Crystal & Space group & System & Functional & Remark & E_vac − E_CBM [eV] & experiment \\
\hline
Ga2SeS & R3m, rhombohedral & 2D sheet, 2-layer slab & HSE06@PBE & doubtful & 3.97 & - \\
Ti2N2O & Cc, monoclinic & (010) surface, 7.7 Å thick layer & PBE & - & 4.54 & - \\
wurtzite AlAs & P63mc & (11-20) surface, 10.0 Å film & AM05 & - & 3.72 & AlAs (F-43m): electron affinity 3.5 eV (300 K) \\
BiSbTe3 & P21/m, monoclinic & 2D sheet, 1-layer-thick film & PBE0@PBE & - & 3.79 & - \\